Simulation summary

## reaction Ru(C2H5)Cp(CO)2* → RuCp(CO)2* + C2H5* on Ru(0001) precovered with 7.5 H per nm², slab area 1.59 × 10⁻¹⁴ cm² per cell
RPBE//rev-vdW-DF2 results
transition-state energy relative to the adsorbed reactant: 0.76 eV
ETS − E(gas-phase reactant): 0.72 eV
difference in gas-referenced transition-state energy between the covered and clean surfaces (covered − clean): 0.42 eV

## elementary step HCOOH* → HCO* + OH* on Mo(110) at an Cl precoverage of 8.9 nm⁻², slab area 1.12 × 10⁻¹⁴ cm² per cell
rev-vdW-DF2 results
remark: this method missed its lab check on clean surfaces' barriers; the layer rearranges into a higher form than its reference, and a lower one may exist
transition-state energy relative to the adsorbed reactant: 0.89 eV
reverse activation barrier from the separately adsorbed products: 1.60 eV
ETS − E(gas-phase reactant): 0.65 eV